First-principles data

According to HSE06+D3, a sheet of Li2SeI6 (space group R-3) (3 layers) has an average distance from each atom to its closest neighbor of 2.822 angstrom, a thickness t measured between outermost atomic centres of 16.86 angstrom and an average spacing between neighboring layers of 6.794 angstrom.
According to PET-OMAD-S (machine-learned potential), Ir1 Nb3 Pt2(110) surface (space group P4/mmm, #123) (t_film = 7.9 Å) has a surface energy σ of 2.6 J/m2.
At the r2SCAN+rVV10 level, neutral Ni_Rh (site 3 of 3) in Ni2 Rh5 (space group I4/mmm, #139) (35-atom simulation cell) shows a N(E) within ~0.4 eV of EF of 1.279 states/eV per atom, a spin polarization ratio near the Fermi energy of -18.27 %, a net μ_spin per cell of 16.47 Bohr magnetons and a highest spin magnetic moment among all atomic sites of 0.937 Bohr magnetons.
At the HSE level, Al1 Ca1 Pt2 Sc1 (space group I-4m2, #119) shows a calculated energy gap of 0.0 eV.
According to r²SCAN, La1 Mg5 Y2(100) surface (space group I4/mmm, #139) (t_film = 5.3 Å) has a surface energy σ of 0.9 J/m2.
According to HSE, Zn_Ga (next to 4 As) in As3 Ga2 In2 Sb1 (space group Pmm2, #25) (1 out of 8) (remark: doubtful) has a substitutional energy of 0.7 eV.
According to HSE, Al1 Co2 Cu2(101) surface (space group I4/mmm, #139) (t_film = 8.2 Å) has a calculated energy gap of 0.0 eV.
According to LDA, the (100) surface of GaAlN2 (space group Pca21) (10.9 Å film) has a conduction band minimum below the vacuum level of 3.8 eV.
According to vdW-DF, Br6 K2 Ru1(001) surface (space group C2/m, #12) (t_film = 11.8 Å) has a work function φ of 5.5 eV.
According to rVV10, As substituting for Se (site 1 of 3) in PdSe6Cl2 (space group P21/c) (1 in 24) has a net μ_spin per cell of 1 Bohr magnetons and a highest spin magnetic moment among all atomic sites of 0.353 Bohr magnetons.
At the r²SCAN level, Au2 Pd1 Zn3 Zr3 (space group P-62m, #189) shows a N(E) within ~0.2 eV of EF of 0.547 states/eV per atom.
According to r2SCAN+rVV10, neutral Pt_Ru in Al4 Co2 Pt1 Ru1 (space group Cmmm, #65) (32-atom simulation cell) has a N(E) within ~0.4 eV of EF of 0.234 states/eV per atom, a spin polarization ratio near the Fermi energy of 42.80 %, a net μ_spin per cell of 3.974 Bohr magnetons and a highest spin magnetic moment among all atomic sites of 0.959 Bohr magnetons.
At the SevenNet-l3i5 (machine-learned potential) level, neutral V_Sr in Ge1 H1 In1 Sr1 (space group P3m1, #156) (pure-element reservoirs, 36-atom supercell) shows a defect formation energy of 2.5 eV.
At the r2SCAN+SOC level, Se8 Si1 Ta4 (space group F-43m, #216) shows a N(E) within ~0.4 eV of EF of 0.507 states/eV per atom.
At the r²SCAN level, neutral O_i in Au6 In1 Mg1 (space group P-6m2, #187) (pure-element reservoirs, 24-atom supercell) (remark: doubtful) shows a defect formation energy of -0.6 eV.
According to BEEF-vdW, Hf4GaGeC2 (space group P-6m2) has a N(E) within ~0.4 eV of EF of 0.323 states/eV per atom.